First-principles data

Q: What does r²SCAN give for the He–vacancy complex in W (tungsten) in Pm-3n, #223 (the lowest of the inequivalent W sites, vacancies in equilibrium, under 1 bar of He, if no compound forms) (remark: not checked against measurements)?
A: The log₁₀ ceq (dissolved He atoms per host atom, T = 100 °C) is -81.8, the log₁₀ ceq (dissolved He atoms per host atom, T = 400 °C) is -48.1 and the log₁₀ ceq (dissolved He atoms per host atom, T = 800 °C) is -32.4.

Q: What does RPBE on rescaled r2SCAN geometries give for the He–vacancy complex in Pd (palladium) in Fm-3m, #225 (vacancies in equilibrium, under 1 bar of He, if no compound forms) (remark: not checked against measurements; run without spin, though r2SCAN would give the crystal moments)?
A: The log₁₀ ceq (dissolved He atoms per host atom, T = 100 °C) is -35.9, the log₁₀ ceq (dissolved He atoms per host atom, T = 400 °C) is -22.5 and the log₁₀ ceq (dissolved He atoms per host atom, T = 800 °C) is -16.2.